DFT results

compound; case; theory; remark; result
In₂O₃ in the amorphous state; O atom (neighbours In at 2.05 Å (which has 6 O), In at 2.07 Å (5 O), In at 2.11 Å (6 O)), defect-free quenched configuration #1, spectral broadening 1 eV, measured ZnO peak used as the energy calibration standard; r2SCAN with half a core hole; "not checked against measurements; a learned potential made the glass"; "peak cross-section of the O K-edge absorption (1st of 3 peaks) 1.10 Mb; peak cross-section of the O K-edge absorption (2nd of 3 peaks) 1.10 Mb; peak cross-section of the O K-edge absorption (3rd of 3 peaks) 0.38 Mb"
InGaZnO₄ in the amorphous state; "O atom (neighbours Ga at 1.88 Å (which has 5 O), Zn at 2.10 Å (5 O), In at 2.14 Å (5 O), In at 2.35 Å (5 O); 2.62 Å from the defect) at an O vacancy (charge 0; the missing O was bonded to 3 In and 1 Zn; nearest metals Zn at 1.6 Å, In at 2.0 Å, In at 2.3 Å, In at 2.5 Å and Zn at 3.0 Å), broadening = 1 eV, energy calibrated to expt. ZnO peak"; r2SCAN with a full core hole; "not checked against measurements; a learned potential made the glass"; "peak cross-section of the O K-edge absorption (1st of 3 peaks) 1.38 Mb; peak cross-section of the O K-edge absorption (2nd of 3 peaks) 0.49 Mb; peak cross-section of the O K-edge absorption (3rd of 3 peaks) 0.47 Mb"
amorphous oxide with a metal composition of In:Ga:Zn = 4:1:1; O atom (neighbours Ga at 1.92 Å (which has 4 O), Ga at 1.96 Å (5 O), Zn at 1.99 Å (4 O), In at 2.27 Å (6 O)), defect-free quenched configuration #4, spectral broadening 1 eV, measured ZnO peak used as the energy calibration standard; LAK with a full core hole on r2SCAN geometries; "not checked against measurements; a learned potential made the glass"; "peak cross-section of the O K-edge absorption (1st of 2 peaks) 1.05 Mb; peak cross-section of the O K-edge absorption (2nd of 2 peaks) 1.16 Mb"
amorphous oxide with a metal composition of In:Ga:Zn = 1:1:4; "O atom (neighbours Ga at 1.90 Å (which has 5 O), In at 2.10 Å (6 O), Zn at 2.11 Å (4 O), Zn at 2.20 Å (4 O); 2.79 Å from the defect) at an O vacancy (charge 0; the missing O was bonded to 1 Ga and 3 Zn; nearest metals Zn at 1.5 Å, Ga at 1.6 Å, Zn at 2.2 Å, Zn at 2.6 Å and Zn at 2.8 Å), broadening = 1 eV, energy calibrated to expt. ZnO peak"; LAK with a full core hole on r2SCAN geometries; "not checked against measurements; a learned potential made the glass; includes a lasting rearrangement of the glass"; "peak cross-section of the O K-edge absorption (1st of 4 peaks) 1.10 Mb; peak cross-section of the O K-edge absorption (2nd of 4 peaks) 0.58 Mb; peak cross-section of the O K-edge absorption (3rd of 4 peaks) 0.74 Mb; peak cross-section of the O K-edge absorption (4th of 4 peaks) 0.42 Mb"
amorphous In-Ga-Zn oxide (In:Ga:Zn = 10:1:1); "O atom (neighbours Ga at 1.90 Å (which has 4 O), In at 2.09 Å (5 O), In at 2.29 Å (6 O), In at 2.29 Å (4 O); 2.69 Å from the defect) at an O vacancy (charge 0; the missing O was bonded to 3 In; nearest metals In at 2.0 Å, In at 2.1 Å, In at 2.3 Å, In at 2.9 Å and Zn at 3.2 Å), 1 eV broadening, energy scale calibrated to ZnO's measured peak"; r2SCAN with a full core hole; "not checked against measurements; a learned potential made the glass; it may ionize in a larger cell"; "peak cross-section of the O K-edge absorption (1st of 3 peaks) 0.68 Mb; peak cross-section of the O K-edge absorption (2nd of 3 peaks) 0.88 Mb; peak cross-section of the O K-edge absorption (3rd of 3 peaks) 0.80 Mb"
amorphous In-Ga oxide (In:Ga = 1:1); "O atom (neighbours Ga at 1.86 Å (which has 5 O), Ga at 1.88 Å (6 O), In at 2.07 Å (4 O); 3.52 Å from the defect) at an O vacancy (charge 0; the missing O was bonded to 1 In and 3 Ga; nearest metals In at 1.5 Å, Ga at 1.6 Å, Ga at 2.7 Å, Ga at 2.7 Å and Ga at 3.1 Å), 1 eV broadening, energy scale calibrated to ZnO's measured peak"; r2SCAN with a full core hole; "not checked against measurements; a learned potential made the glass; includes a lasting rearrangement of the glass"; "peak cross-section of the O K-edge absorption (1st of 4 peaks) 0.92 Mb; peak cross-section of the O K-edge absorption (2nd of 4 peaks) 0.91 Mb; peak cross-section of the O K-edge absorption (3rd of 4 peaks) 0.75 Mb; peak cross-section of the O K-edge absorption (4th of 4 peaks) 0.71 Mb"
amorphous Ga2O3; O atom (neighbours Ga at 1.93 Å (which has 4 O), Ga at 1.94 Å (4 O), Ga at 2.07 Å (5 O), Ga at 2.30 Å (5 O)), defect-free, quenched sample 1, 1 eV broadening, energy scale calibrated to ZnO's measured peak; r2SCAN with half a core hole; "not checked against measurements; a learned potential made the glass"; "peak cross-section of the O K-edge absorption (1st of 2 peaks) 1.47 Mb; peak cross-section of the O K-edge absorption (2nd of 2 peaks) 1.15 Mb"
amorphous oxide with a metal composition of In:Ga:Zn = 2:1:1; O atom (neighbours In at 2.07 Å (which has 5 O), In at 2.12 Å (6 O), In at 2.15 Å (6 O)), defect-free quenched configuration #1, spectral broadening 1 eV, measured ZnO peak used as the energy calibration standard; r2SCAN with half a core hole; "not checked against measurements; a learned potential made the glass"; "peak cross-section of the O K-edge absorption (1st of 5 peaks) 0.95 Mb; peak cross-section of the O K-edge absorption (2nd of 5 peaks) 0.70 Mb; peak cross-section of the O K-edge absorption (3rd of 5 peaks) 0.85 Mb; peak cross-section of the O K-edge absorption (4th of 5 peaks) 0.57 Mb; peak cross-section of the O K-edge absorption (5th of 5 peaks) 0.53 Mb"